First-principles data

Compound, Space group, System, Method, Remark, Energy of the pair relative to the two isolated defects [eV]
orthorhombic Se4 Ta7 Y1, Imm2, large pair separation, LDA, doubtful: it includes the strain energy of another functional's geometry, -2.537
tetragonal Ag10 Al1 Au2 Sn3, P4mm, pair arrangement: intermediate, GGA-PBEsol, -, 0.128
PtAu5Zn2, R-3m, far pair, r²SCAN, doubtful, -0.213
triclinic C6 Na1 Sc7, P1, close dopant pair, MACE-MPA-0 (machine-learned potential), -, 0.278
orthorhombic Br1 Nb24 Te7, Cmmm, large pair separation, r2SCAN+SOC, doubtful: it includes the strain energy of another functional's geometry, 0.073
Ca2Rh2In7Sn, P1, close pair, optB88-vdW, doubtful: it includes the strain energy of another functional's geometry, 0.235
monoclinic Ag9 Ga2 Sn16, Cm, large pair separation, PET-OMAD-S (machine-learned potential), doubtful: it relaxed to a cell whose proportions differ from the given one's by over 8%, -0.037
triclinic As7 B2 Ga2 In4 N1, P1, close dopant pair, r2SCAN+D3(BJ), doubtful: the reference from which the result counts may be unsound, -0.074